First-principles data

PET-OMAD-S (machine-learned potential) predicts that triclinic CuAgHgSiSeTe<sub>3</sub> (space group P1, triclinic) has a G<sub>VRH</sub> of 16.38 GPa, an aggregate Young's modulus Y (VRH) of 44.21 GPa, a Poisson's ratio ν<sub>H</sub> in the Hill approximation of 0.349, a longitudinal sound speed in the polycrystalline material of 3.299 km s⁻¹, a S-wave velocity of the polycrystalline material of 1.588 km s⁻¹ and a Θ<sub>D</sub> (elastic) of 176.0 K.

PET-OMat-S (machine-learned potential) predicts that cubic Y<sub>2</sub>CuAl (space group Fm-3m, cubic) has a G<sub>VRH</sub> of 28.18 GPa, an aggregate Young's modulus Y (VRH) of 73.64 GPa, a C<sub>11</sub> of 85.19 GPa, a C<sub>12</sub> of 52.54 GPa, a C<sub>44</sub> of 40.62 GPa and a Poisson's ratio ν<sub>H</sub> in the Hill approximation of 0.306.

SevenNet-l3i5 (machine-learned potential) predicts that cubic TaNiCu<sub>4</sub> (space group F-43m, cubic) has a G<sub>VRH</sub> of 46.31 GPa, an aggregate Young's modulus Y (VRH) of 130.8 GPa, a C<sub>11</sub> of 318.4 GPa, a C<sub>12</sub> of 212.2 GPa, a C<sub>44</sub> of 42.25 GPa and a Poisson's ratio ν<sub>H</sub> in the Hill approximation of 0.412.

PET-OMAD-S (machine-learned potential) gives tetragonal Zn<sub>4</sub>SSe<sub>2</sub>Te (space group I-42m, tetragonal) a G<sub>VRH</sub> of 27.35 GPa, an aggregate Young's modulus Y (VRH) of 71.40 GPa, a C<sub>11</sub> of 83.86 GPa, a C<sub>12</sub> of 49.29 GPa, a C<sub>13</sub> of 50.26 GPa and a C<sub>33</sub> of 82.57 GPa.

MACE-MPA-0 (machine-learned potential) gives triclinic Rb<sub>2</sub>AsPS<sub>4</sub> (space group P1, triclinic) a G<sub>VRH</sub> of 4.03 GPa, an aggregate Young's modulus Y (VRH) of 10.92 GPa, a Γ-point frequency of the computational cell's topmost phonon branch of 495.5 cm⁻¹, a Poisson's ratio ν<sub>H</sub> in the Hill approximation of 0.353, a longitudinal sound speed in the polycrystalline material of 2.624 km s⁻¹ and a S-wave velocity of the polycrystalline material of 1.250 km s⁻¹.

PET-OMAD-S+D3(BJ) (machine-learned potential) gives rhombohedral Bi<sub>2</sub>Sb<sub>2</sub>S<sub>3</sub>Se<sub>3</sub> (space group R3m, rhombohedral) a G<sub>VRH</sub> of 23.32 GPa, an aggregate Young's modulus Y (VRH) of 59.29 GPa, a C<sub>11</sub> of 81.94 GPa, a C<sub>12</sub> of 28.11 GPa, a C<sub>13</sub> of 29.73 GPa and a C<sub>33</sub> of 55.53 GPa.

PET-OMat-S (machine-learned potential) predicts that trigonal Ti<sub>4</sub>CSb<sub>2</sub>P (space group P-3m1, trigonal) has a G<sub>VRH</sub> of 65.06 GPa, an aggregate Young's modulus Y (VRH) of 166.6 GPa, a C<sub>11</sub> of 191.1 GPa, a C<sub>12</sub> of 88.99 GPa, a C<sub>13</sub> of 96.75 GPa and a C<sub>33</sub> of 189.3 GPa.

SevenNet-0 (machine-learned potential) gives tetragonal Mn<sub>3</sub>FeAl<sub>4</sub> (space group P4/mmm, tetragonal) a G<sub>VRH</sub> of 61.52 GPa, an aggregate Young's modulus Y (VRH) of 161.8 GPa, a C<sub>11</sub> of 183.7 GPa, a C<sub>12</sub> of 123.7 GPa, a C<sub>13</sub> of 126.8 GPa and a C<sub>33</sub> of 189.4 GPa.